Formula & Space group & Case & Method & Remark & Result \\
\hline
cubic Cs$_{2}$AgRhF$_{6}$ & Fm-3m & - & r²SCAN-L & - & average volume per atom 17.3 Å³/atom \\
Zr3Ru & Immm & - & PET-MAD-S 1.6 (machine-learned potential) & - & lowest optical phonon frequency at Γ (imaginary shown as negative) 104.2 1/cm \\
Si3SnO6 & R-3m & - & v2-sregTM & - & theoretical band gap 0.20 eV \\
trigonal HgAlSBr & P3m1 & - & r²SCAN+D3(BJ) & - & lowest optical phonon frequency at Γ (imaginary shown as negative) 21.37 1/cm \\
monoclinic K$_{2}$HSCl & P2$_{1}$/m & lattice parameters set to K$_{2}$HSBr values & DFT-r2SCAN & without LO-TO splitting & highest Γ-point phonon frequency 2662 1/cm \\
Ni3Ag & Pm-3m & on the lattice of Ni3In & DFT-PBEsol & - & magnetic moment 0.38 μB per atom \\
chalcopyrite ZnGeSb$_{2}$ & I-42d & under biaxial strain of +3% in the (001) plane & DFT-PBEsol & - & lowest optical phonon frequency at Γ (imaginary shown as negative) 48.94 1/cm \\
cubic HfRuRhGa & F-43m & - & HSEsol & without LO-TO splitting & highest Γ-point phonon frequency 229 1/cm \\
rhombohedral Sn$_{2}$Zn$_{3}$O$_{5}$ & R3m & - & DFT-r2SCAN & without LO-TO splitting & highest Γ-point phonon frequency 523 1/cm \\
IrSb & P63/mmc & +1.2% uniaxial strain along [1-100] & DFT-r2SCAN & - & average volume per atom 19.6 Å³/atom \\
monoclinic CH$_{2}$As$_{4}$ & Pm & - & rev-vdW-DF2 & - & average volume per atom 18.0 Å³/atom \\
monoclinic La$_{6}$As$_{2}$SbBi$_{3}$ & C2/m & - & DFT-PBEsol & - & density of states N(E) averaged over approximately E$_{F}$ ± 0.4 eV 0.239 states/eV per atom \\
monoclinic WAlO$_{4}$ & C2/m & under biaxial strain of +1% in the (010) plane & r²SCAN+SOC & - & theoretical band gap 1.36 eV \\
monoclinic MgCd$_{3}$S$_{3}$Se & Pm & - & r²SCAN+D3(BJ)-ATM & - & directional harmonic mean hole mass ⟨1/m$_{h}$*⟩⁻¹ 0.451 m₀ \\
tetragonal Rb$_{2}$AlH$_{5}$ & P4/mmm & lattice parameters set to Cs$_{2}$AlH$_{5}$ values & DFT-r2SCAN & - & lowest optical phonon frequency at Γ (imaginary shown as negative) 52.08 1/cm; average high-frequency dielectric constant 2.686; orientationally averaged refractive index in the long-wavelength limit 1.639; optical anisotropy Δn (n$_{e}$ − n$_{o}$) 0.114 \\
orthorhombic ordered InP$_{0.8}$Sb$_{0.2}$ & Imm2 & under biaxial strain of -2.4% in the (100) plane & DFT-r2SCAN & - & average volume per atom 26.6 Å³/atom \\
trigonal Pb$_{2}$SnS$_{2}$Te & P-3m1 & - & TASK & doubtful & directional harmonic mean hole mass ⟨1/m$_{h}$*⟩⁻¹ 0.127 m₀ \\
PtAg3 & Pm-3m & +1% uniaxial strain along [001] & HISS & - & density of states N(E) averaged over approximately E$_{F}$ ± 0.2 eV 0.234 states/eV per atom; Fermi velocity averaged over the Fermi surface 11.93 10⁵ m/s; energy relative to the unstrained structure 0.194 meV/atom; uniaxial stress (+ tensile, − compressive) 0.552 GPa \\
tetragonal YPd$_{2}$P$_{2}$ & P4/mmm & - & DFT-r2SCAN & - & average volume per atom 16.6 Å³/atom \\
TiCu2Al & P4mm & - & MACE-MPA-0 (machine-learned potential) & - & bulk modulus B$_{0}$ 127 GPa \\
cristobalite-type BPO$_{4}$ & - & under 8 GPa pressure & DFT-r2SCAN & - & volumetric strain -10.62 % \\
tetragonal CsKNa$_{2}$Te$_{2}$ & P4mm & under biaxial strain of -1.2% in the (110) plane & DFT-HSE06 & without LO-TO splitting & highest Γ-point phonon frequency 179 1/cm \\
orthorhombic TaTiN$_{2}$ & Pmma & - & DFT-PBEsol & - & density of states N(E) averaged over approximately E$_{F}$ ± 0.2 eV 0.458 states/eV per atom; isotropic shear modulus μ (Hill approximation) 216.9 GPa; Hill Young's modulus E$_{H}$ 528.0 GPa; Poisson's ratio (Voigt–Reuss–Hill average) 0.217; polycrystalline longitudinal sound velocity 7.559 km s⁻¹; transverse elastic wave velocity in the polycrystal 4.544 km s⁻¹ \\
cubic La$_{3}$CoSn & Pm-3m & +1.6% equibiaxial strain in (111), other strain components zero & HISS+SOC & - & density of states N(E) averaged over approximately E$_{F}$ ± 0.2 eV 0.584 states/eV per atom; energy relative to the unstrained structure 5.797 meV/atom; average of the two in-plane principal stresses (tension taken as positive) 1.940 GPa \\